Calculated properties

When a bilayer of α-In2Se3-type In2S3, top layer fourfold side down and bottom layer fourfold side up, sliding from AcBbA BcCaB to AcBbA CaAbC stacking (biaxial strain of -2%, stacking sequence read from the bottom up, capital letters denote anions) is calculated with r2SCAN+rVV10 (remark: not checked against measurements), the magnitude of ΔV across a lone α-In2Se3-type In2S3 layer on this lattice is 1.672 V, the monolayer (1L) 2D stiffness C11 is 96.1 N/m and the monolayer (1L) 2D stiffness C12 is 42.0 N/m.